First-principles data

Q: What does HSE give for Zn2Cd3In2S8 (F222, no. 22)?
A: The calculated band gap Eg is 2.23 eV.

Q: What does HSEsol give for Rh2NiAl3 (P4/mmm, no. 123)?
A: The mean density of states in a window of roughly ±0.4 eV centred on EF is 0.252 states/eV per atom.

Task: estimate the HSE result for Hf2Ti2Al3 (P6/mmm) (remark: without LO-TO splitting).
Answer: highest Γ-point phonon frequency 468 cm^-1

Q: What does r²SCAN give for ordered CsLiCdSe1.5S0.5 (C2, no. 5)?
A: The electron effective mass m* is 0.24 m_e.

Q: What does OFR2 give for Cs2Ag2TiTe4 (C222) (remark: doubtful)?
A: The direction-averaged hole mass mh (harmonic mean) is 0.736 m_e.

Task: estimate the HSE result for MgWRh2 (P4/mmm, no. 123) (+4.5% (100) biaxial strain).
Answer: atomic volume 15.6 Å³ per atom

Q: What does r²SCAN give for ordered Si0.5Ge0.125Sn0.375 (Cm, no. 8) (-3% uniaxial strain parallel to [100]) (remark: without LO-TO splitting)?
A: The highest Γ-point phonon frequency is 432 cm^-1.

Task: estimate the GGA-PBEsol result for CoNiCuSn2 (P3m1) (-2% biaxial strain in the (11-20) plane).
Answer: mean density of states in a window of roughly ±0.2 eV centred on EF 0.553 states/eV per atom, strain energy 9.777 meV per atom and average in-plane stress (tensile positive) -5.320 GPa